Computed values

formula, system, method, remark, result
ScNi2Ga/CdTe(110) Schottky junction, -, r²SCAN with HSE06 band edges, this method failed its lab check, electron barrier -0.32 eV; hole barrier 1.56 eV
CsCl-type HoRh(110)/cubic Cu3TaSe4(110) stack, -, r²SCAN+rVV10, -, shortest distance across 2.50 Å; interface dipole 0.10 eV
substitutional Se on Ge or Si sites at the Ge/Si(110) interface, 1.59×10¹⁴ per cm², hybrid DFT (HSE06), -, segregation energy (from the interior of Si) -0.16 eV; segregation energy (from the interior of Ge) 0.04 eV; partition energy (inside Ge less inside Si) -0.20 eV
orthorhombic NiGe(101)/tetragonal Sn(100) stack, -, r²SCAN+rVV10, -, work of separation 1.89 J/m²; shortest distance across 2.58 Å; contact potential 0.66 eV
cubic GaAs(110) on a cubic CdS(110) substrate, -, r²SCAN+rVV10 with HSE06 band edges, this method missed its lab check, conduction offset (film less substrate) 0.59 eV
WN/Ge(001) Schottky junction, -, r²SCAN with HSE06 band edges, this method failed its lab check, electron barrier 0.55 eV; hole barrier 0.10 eV
cubic La(111)/cubic Cs2SnCl6(111) stack, -, r²SCAN+rVV10, this method failed a lab check: work of separation, work of separation 2.00 J/m²
"largely disordered Hf3Cu on top of Al2O3, with 2 interfacial O atoms per nm²", -, DFT (r2SCAN), a learned potential made the glass; this method failed its lab check, effective work function 3.751 eV
cubic BaF2(111)/hexagonal Ti(0001) stack, -, r²SCAN+rVV10, an idealized interface; this method failed its lab check, inverse interface capacitance with frozen ions -2.9 m²/F; added equivalent oxide thickness with frozen ions -1.0 Å
crystalline ScZrN2 on amorphous HfO2 with 4.5 O/nm² between them, -, r²SCAN with HSE06 band edges, a learned potential made the glass; doubtful, hole barrier 3.47 eV
interface between Ga0.9Si0.1O1.55 and 4H-SiC, -, r²SCAN with hybrid band edges, a learned potential made the glass, hole barrier 2.70 eV
trigonal SrMg2N2(10-11)/hexagonal CdSe(11-20) stack, -, r²SCAN+rVV10, -, work of separation 0.58 J/m²; shortest distance across 2.31 Å; interface dipole -1.87 eV
cubic CdTe(110) on a cubic Rb2Se(110) substrate, -, r²SCAN+rVV10 with HSE06 band edges, -, valence offset (film less substrate) 0.66 eV; conduction offset (film less substrate) -0.68 eV
Pd2Si/GaSb(001) Schottky junction, -, r²SCAN with HSE06 band edges, this method failed a lab check: a barrier's change between two contacts on one III–V crystal; this method failed a lab check: a barrier's change between two nitrides or other such compounds on Si or Ge, electron barrier 0.35 eV; hole barrier 0.18 eV
R-3m Pt3Te4(0001) on Cmcm FeAl6(111), -, r²SCAN+rVV10, -, work of separation 1.02 J/m²; shortest distance across 2.62 Å; contact potential 0.45 eV
hexagonal YGa2(10-11)/cubic InSb(110) stack, -, r²SCAN+rVV10, this method failed a lab check: work of separation, work of separation 1.17 J/m²
single-layer antimonene on an Os(0001) electrode, -, r²SCAN+rVV10 with HSE06 band edges, "this method failed a lab check: a barrier's change between two contacts, against spectra", electron barrier 0.909 eV; hole barrier 0.56 eV
orthorhombic SrCaSi(001)/tetragonal PbClF(001) stack, -, r²SCAN+rVV10, -, work of separation 0.85 J/m²; shortest distance across 2.61 Å; interface dipole -2.11 eV
Pt(111) bonded to Y2SiO5(−111), -, r²SCAN+rVV10, this method failed a lab check: a work of adhesion's change between two substrates, work of separation 1.21 J/m²; work of adhesion (at most twice the metal's surface energy) 1.21 J/m²; contact angle 115 degrees
Ag(111) bonded to YAlO3(001), -, r²SCAN+rVV10 with HSE06 band edges, -, electron barrier 3.51 eV
largely disordered AlMg on amorphous HfSiO4 with 7 O/nm² between them, -, DFT (r2SCAN), a learned potential made the glass; this method failed its lab check, effective work function 3.577 eV
Nb/F-terminated diamond(110) Schottky junction, -, DFT (r2SCAN), -, interface energy -2.42 J/m²
Pbam Ru5Si3(110) on Fm-3m Li2Te(111), -, r²SCAN+rVV10, -, shortest distance across 2.47 Å; interface dipole 2.14 eV
Ni in place of Mo at the interface of MoSi2(110) on Si(001), 1.12×10¹⁴ per cm², hybrid DFT (HSE06), another sort of site lies lower; an idealized interface; the same calculation in r2SCAN failed its lab check, "energy relative to the main interface site (as an interstitial, in the interface) -0.76 eV; energy relative to the main interface site (in place of Mo, in the second atomic layer of MoSi2) 0.00 eV; energy relative to the main interface site (in place of Mo, in the interior of MoSi2) 1.23 eV"
MgPt on top of Al2O3, -, r²SCAN with HSE06 band edges, a learned potential made the glass; doubtful, hole barrier 4.578 eV
PdTe2/GaN(10-10) Schottky junction, -, DFT (r2SCAN), -, interface energy 1.45 J/m²
In0.75Ga0.25As0.75Sb0.25–InAs heterointerface on InAs(001), -, HSE06+SOC, -, electron barrier from the first layer into the second -0.061 eV; hole barrier from the first layer into the second 0.223 eV; calculated first layer's gap 0.137 eV; calculated second layer's gap 0.300 eV
CoAl(110) bonded to ε-TaN-type TaN(11−20), -, r²SCAN+rVV10, -, work of separation 2.51 J/m²; work of adhesion (at most twice the metal's surface energy) 2.51 J/m²; contact angle 93 degrees; spacing 1.72 Å
Mg on c-BN(001), -, DFT (r2SCAN), -, interface energy 2.84 J/m²
tetragonal Si3Ge(112) [diamond structure (110)]/orthorhombic La4O4Se3(110) stack, -, r²SCAN+rVV10, -, work of separation 1.75 J/m²; shortest distance across 1.62 Å; interface dipole 0.97 eV
Pnma TiSi(210) on R3m Sb2TeSe2(0001), -, r²SCAN+rVV10, -, shortest distance across 2.81 Å
wurtzite-derived Mg2PN3(100) on an orthorhombic perovskite YScO3(110) substrate, -, r²SCAN+rVV10 with HSE06 band edges, -, valence offset (film less substrate) 2.08 eV; conduction offset (film less substrate) 0.93 eV